tetragonal Rh1 Sn2(101) surface (space group I4/mcm, no. 140), thickness t = 8.5 Å / PET-OMat-S (machine-learned potential) / γ_surf 0.80 J m⁻²
monoclinic Ba4 Cl4 Si1(010) surface (space group C2/m, no. 12), thickness t = 9.3 Å / PET-MAD-S 1.6+D3(BJ) (machine-learned potential) / γ_surf 0.51 J m⁻²
tetragonal Cu1 Fe4 Rh5(101) surface (space group P4/mmm, no. 123), thickness t = 8.8 Å / DFT-HSE06 (remark: doubtful: it includes the strain energy of another functional's geometry) / γ_surf 2.39 J m⁻²
tetragonal Hf1 Nb1 Sn1 Ti1(110) surface (space group P4mm, no. 99), thickness t = 9.9 Å / r²SCAN+SOC (remark: doubtful: it includes the strain energy of another functional's geometry) / γ_surf 1.63 J m⁻²
monoclinic As1 Ba2 Ga1 Sn1(100) surface (space group P2_1/m, no. 11), thickness t = 15.0 Å / SevenNet-0 (machine-learned potential) / γ_surf 0.22 J m⁻²
tetragonal Co1 Fe3 Pt4(110) surface (space group P4/mmm, no. 123), thickness t = 7.6 Å / DFT-HSE06 (remark: doubtful: it includes the strain energy of another functional's geometry) / γ_surf 2.00 J m⁻²
tetragonal Ag1 Cu1 In2 Se4(100) surface (space group I-42m, no. 121), thickness t = 8.9 Å / DFT-PBEsol / γ_surf 0.81 J m⁻²
trigonal S3 Sr1 Y2(11-20) surface (space group P-3m1, no. 164), thickness t = 7.9 Å / DFT-HSE06 (remark: doubtful: it includes the strain energy of another functional's geometry) / γ_surf 1.02 J m⁻²
tetragonal Fe4 Hf5 Zn1(101) surface (space group P4/mmm, no. 123), thickness t = 12.2 Å / DFT-PBEsol / γ_surf 2.76 J m⁻²
D019 WIr3 (space group P63/mmc), (10-10) surface, 4.8 Å film / r²SCAN+D3(BJ)-ATM / γ_surf 3.36 J m⁻²
orthorhombic Fe3 Ni4(001) surface (space group Immm, no. 71), thickness t = 8.7 Å / DFT-r2SCAN / γ_surf 2.53 J m⁻²
Nb5Mo4 (space group I4/mmm), (100) surface, 14.4 Å film / DFT-PBEsol / γ_surf 3.58 J m⁻²
rhombohedral Al1 C1 Mo2(11-20) surface (space group R3m, no. 160), thickness t = 9.0 Å / DFT-HSE06 (remark: doubtful: it includes the strain energy of another functional's geometry) / γ_surf 2.70 J m⁻²
orthorhombic Cu1 La1 Ni1 Y1(010) surface (space group Amm2, no. 38), thickness t = 7.5 Å / MACE-MPA-0 (machine-learned potential) / γ_surf 0.95 J m⁻²
La3ScO6 (space group Amm2), (010) surface, 9.3 Å film / DFT-r2SCAN / γ_surf 1.50 J m⁻²
CaSc4Ni5 (space group P4/mmm), (110) surface, 6.7 Å film / SevenNet-0 (machine-learned potential) / γ_surf 1.00 J m⁻²